DFT results

* ZnGa4As4S in R3m: r²SCAN bulk modulus 73 GPa